{"formula": "hexagonal Ba2Au6Si3", "sg": "#189", "xc": "r2SCAN meta-GGA", "density of states at the Fermi level [per eV per atom]": 0.41}
{"formula": "monoclinic molybdenum sesquisulfide", "sg": "#11", "xc": "r2SCAN meta-GGA", "volume-normalized absorption cross section of a small nanosphere in water (400–700 nm) [μm²/μm³]": 9.7, "volume-normalized absorption cross section of a small nanosphere in water (700–1350 nm) [μm²/μm³]": 5.6}
{"formula": "tetragonal La5SnSe4", "sg": "#87", "xc": "r²SCAN+rVV10", "density of states at the Fermi energy including spin-orbit interaction [per eV per atom]": 0.47}
{"formula": "tetragonal Mn2Fe4Al2C", "sg": "#123", "xc": "r2SCAN meta-GGA", "cell volume per atom [Å3/atom]": 11.9}
{"formula": "monoclinic Zr2Fe2GeSiC", "sg": "#8", "xc": "r2SCAN meta-GGA", "maximum spin moment within an atomic sphere [μ_B]": 2.20}
{"formula": "ZrTi2Ni", "sg": "Cmcm", "xc": "r2SCAN meta-GGA", "resistivity–mean free path product along the worst axis [×10⁻¹⁶ Ω m²]": 25.7}
{"formula": "tetragonal CaZrCu2", "sg": "#123", "xc": "r2SCAN meta-GGA", "size of the Zr NMR quadrupolar coupling C_Q [MHz]": 29.3, "highest Zr NQR frequency [MHz]": 8.79, "principal component of the electric field gradient at the copper site [×10²¹ V/m²]": -1.22, "EFG asymmetry parameter η at the Cu site": 0.00, "size of the Cu NMR quadrupolar coupling C_Q [MHz]": 6.50, "highest Cu NQR frequency [MHz]": 3.25}
{"formula": "monoclinic CuInW2O8", "sg": "#15", "xc": "r2SCAN meta-GGA", "number of 3d electrons per copper atom in filled states": 9.6, "mean energy of the filled copper 3d states measured from the valence band edge [eV]": -0.82, "number of 5s electrons per indium atom in filled states": 0.5, "mean energy of the filled indium 5s states measured from the valence band edge [eV]": -7.94, "number of 5p electrons per indium atom in filled states": 0.7, "mean energy of the filled indium 5p states measured from the valence band edge [eV]": -6.55}
{"formula": "Zr4AlGe7", "sg": "I-4m2", "xc": "r2SCAN meta-GGA", "stiffness coefficient c11 [GPa]": 233, "stiffness coefficient c12 [GPa]": 89.5, "stiffness coefficient c13 [GPa]": 61.7, "stiffness coefficient c33 [GPa]": 181, "stiffness coefficient c44 [GPa]": 82.2, "stiffness coefficient c66 [GPa]": 115}
{"formula": "monoclinic KNaPu2Br8", "sg": "#10", "xc": "r²SCAN+U", "average atomic basin volume of potassium from Bader analysis [Å³]": 21.8, "average atomic basin volume of sodium from Bader analysis [Å³]": 10.3, "average atomic basin volume of plutonium from Bader analysis [Å³]": 22.0, "average atomic basin volume of bromine from Bader analysis [Å³]": 44.0}
{"formula": "rhombohedral CoIr2Ga4", "sg": "#166", "xc": "r2SCAN meta-GGA", "number of 4p electrons per gallium atom in filled states": 2.1, "barycentre of the filled part of the Ga 4p band referenced to the Fermi energy [eV]": -4.42}
{"formula": "monoclinic SrPbSiS4", "sg": "#11", "xc": "r²SCAN shifted to the HSE06 gap + SOC", "calculated absorption onset energy minus bandgap [eV]": 0.14, "direct absorption edge (α = 10 μm⁻¹) [eV]": 3.22, "α_direct at λ = 589 nm [per μm]": 0.00, "η_max of an ideal 0.5 μm thick solar cell (direct transitions only) [%]": 7.0}
{"formula": "TiAl3-type Pd3In", "xc": "r2SCAN meta-GGA", "modulus of rigidity (G) [GPa]": 48.1, "E [GPa]": 131, "Poisson's ratio ν": 0.36, "ρ_calc [g cm⁻³]": 11.3, "bulk modulus under hydrostatic loading [GPa]": 161, "universal anisotropy index A^U": 1.6}
{"formula": "K3Pr2SmO6", "sg": "C2/m", "xc": "r2SCAN meta-GGA", "CBM effective mass [m0]": 0.71}
{"formula": "tetragonal CaZn2Al2", "sg": "#129", "xc": "r2SCAN meta-GGA", "L* value": 80, "a* coordinate in CIELAB color space": -3, "CIE b*": 2, "C*_ab": 3}
{"formula": "orthorhombic LaBiO3", "sg": "#62", "xc": "r2SCAN meta-GGA", "principal component of the electric field gradient at the lanthanum site [×10²¹ V/m²]": 6.69, "EFG asymmetry parameter η at the La site": 0.76, "size of the La NMR quadrupolar coupling C_Q [MHz]": 33.3, "highest La NQR frequency [MHz]": 6.70, "principal component of the electric field gradient at the bismuth site [×10²¹ V/m²]": -29.1, "EFG asymmetry parameter η at the Bi site": 0.79}
{"formula": "rhombohedral cesium hexafluorobromate", "sg": "#148", "xc": "r2SCAN meta-GGA", "stiffness coefficient c15 [GPa]": -0.6}
{"formula": "CaY2Co", "sg": "C2/m", "xc": "r2SCAN meta-GGA", "size of the Co NMR quadrupolar coupling C_Q [MHz]": 37.7, "highest Co NQR frequency [MHz]": 7.58}
{"formula": "monoclinic La5Pd5Ag2", "sg": "#12", "xc": "r2SCAN meta-GGA", "L* value": 74, "a* coordinate in CIELAB color space": 3, "CIE b*": 5, "C*_ab": 6}
{"formula": "hexagonal Sc6PdSb2", "sg": "#189", "xc": "r2SCAN meta-GGA", "average partial charge on scandium by Bader partitioning [e]": 1.31, "average partial charge on palladium by Bader partitioning [e]": -3.30, "average partial charge on antimony by Bader partitioning [e]": -2.27}
{"formula": "C18H9BBrF2N3", "sg": "P-1", "xc": "r²SCAN+rVV10", "ΔE_hull [meV/atom]": 266, "crystal binding energy relative to isolated atoms [eV per atom]": 5.62, "ρ_calc [g cm⁻³]": 1.86}
{"formula": "monoclinic CaPb2PuO6", "sg": "#14", "xc": "HSE06 hybrid DFT", "calculated band gap E_g [eV]": 2.34}
{"formula": "BaU2N4", "sg": "Fd-3m", "xc": "r2SCAN meta-GGA", "cell volume per atom [Å3/atom]": 18.3}
{"formula": "hexagonal Pt2Au7", "sg": "#189", "xc": "r2SCAN meta-GGA", "density of states at the Fermi level [per eV per atom]": 0.36}